Simulation summary

| compound | space group | system | expt. | theory | remark | enthalpy of formation [eV per atom] |
|---|---|---|---|---|---|---|
| Pb$_{3}$SO$_{6}$ | P2$_{1}$/m, monoclinic | - | formation enthalpy = -334.4 kcal/mol (298 K) | DFT (LDA) | doubtful: it includes the strain energy of another functional's geometry | -1.61 |
| VTaN2 | P-3m1 | - | - | DFT-PBEsol | - | -1.13 |
| TiSi$_{2}$O$_{6}$ | C222, orthorhombic | - | - | DFT (r2SCAN) | doubtful: it includes the strain energy of another functional's geometry | -3.08 |
| BaCaTi$_{2}$O$_{6}$ | Amm2, orthorhombic | - | - | RPBE | - | -2.92 |
| Bi$_{3}$SbTe$_{6}$ | - | isolated sheet | - | DFT-PBEsol | - | -0.16 |
| Na$_{3}$Tl$_{3}$CoO$_{4}$ | P6$_{3}$mc, hexagonal | - | - | PBE+U | - | -0.99 |
| GaAlAsSb | Pmm2, orthorhombic | - | - | DFT-PBEsol | - | -0.21 |
| Ag$_{2}$Co$_{2}$AlGaO$_{6}$ | Pmm2, orthorhombic | FM | - | DFT-PBE | - | -1.08 |
| In$_{3}$AsSb$_{2}$ | Cm, monoclinic | P1 atomic arrangement with 50% mixed pairs | - | DFT-PBE | - | -0.15 |
| ZrSi$_{3}$ | I4/mmm, tetragonal | - | - | DFT-PBEsol | doubtful: it includes the strain energy of another functional's geometry | -0.30 |
| VMoSi$_{4}$ | Cmmm, orthorhombic | - | - | DFT-PBEsol | - | -0.56 |
| AlCu | R$\bar{3}$m, rhombohedral | - | AlCu (C2/m): formation enthalpy = -9.5 kcal/mol (298 K) | DFT-PBE | doubtful: it includes the strain energy of another functional's geometry | -0.12 |